Simulation summary

MACE-MPA-0 (machine-learned potential) predicts that cubic Sc-Sn compound Sc3Sn (space group Pm-3m, cubic) has a formation energy from the elements of -0.43 eV/atom.
LDA predicts that tetragonal Sc-Rh-Cu compound Sc4Rh3Cu (space group P4/mmm, tetragonal) has a formation energy from the elements of -0.83 eV/atom.
SCAN+rVV10 gives monoclinic ordered Hg0.75Zn0.25Te (space group Pc, monoclinic) (remark: doubtful: it includes the strain energy of another functional's geometry) a formation energy from the elements of -0.20 eV/atom.
GGA-PBEsol predicts that AgSnSb (space group F-43m) has a formation energy from the elements of 0.03 eV/atom.
AM05 predicts that AgInS2 (space group Amm2) (remark: doubtful: it includes the strain energy of another functional's geometry) has a formation energy from the elements of -0.31 eV/atom.
rev-vdW-DF2 predicts that monoclinic zirconium tantalum nickel telluride ZrTaNi4Te6 (space group Pm, monoclinic) has a formation energy from the elements of -0.43 eV/atom.
HSE06 predicts that tetragonal Zn-Sc-Pd compound Zn2ScPd3 (space group P4/mmm, tetragonal) (remark: doubtful: it includes the strain energy of another functional's geometry) has a formation energy from the elements of -0.83 eV/atom.
rVV10 predicts that C2H8CdI2N4Se2 (space group P21/c) has a formation energy from the elements of -0.31 eV/atom.